First-principles data

[TPSS] Ti3VO8 in Cm (remark: doubtful: it includes the strain energy of another functional's geometry): ΔHf = -2.87 eV/atom
[DFT-r2SCAN] TiVO4 in Cm (remark: doubtful: it includes the strain energy of another functional's geometry): ΔHf = -2.97 eV/atom
[SevenNet-l3i5+D3(BJ) (machine-learned potential)] LiNbO3-type LiTaO3: ΔHf = -2.76 eV/atom [lab value: formation enthalpy -1419.2 kJ/mol (hexagonal, 298 K)]
[PBE+D3(BJ)] Sb2STe2 in R3m, isolated sheet, 1 layer: ΔHf = -0.09 eV/atom